{"compound": "hydroxylated α-cristobalite SiO2(101) with 4.9 single silanols per nm²", "system": "reaction O-SiHCl2* + H2O + H2O → O-SiHCl(OH)* + HCl + H2O (co-reactant's ligand exchange; following O-H* + SiHCl3 → O-SiHCl2* + HCl; the grafted Si is bonded to one O of the surface), 1.63 nm² supercell", "method": "ωB97M-V//r²SCAN+rVV10", "remark": "not checked against measurements", "coadsorption energy of the two molecules prior to reaction (negative when bound) [eV]": -1.21, "energy of the separated products relative to the separated reactants [eV]": -0.34, "overall reaction energy at the best site found, separated reactants to separated products [eV]": -0.40, "reaction energy ΔE, separated reactants → adsorbed products (before desorption) [eV]": -1.09, "total desorption energy of the two gaseous products [eV]": 0.75}